KMoO3 in Pm-3m, wavelength: 1064, thickness: 10 by r2SCAN, from the optical spectrum => intraband plasma frequency 5.08 eV